- amorphous 2:2:1 indium-gallium-zinc oxide, In atom (bonded to 6 O at 2.06 to 2.36 Å), pristine structure from quench run 7: HSE06 on r2SCAN geometries (remark: such values missed their lab check, which had only other elements; a learned potential made the glass; the sign means little, as η is near 1) ¹¹⁵In quadrupole coupling C_Q (eQV_zz/h) -297 MHz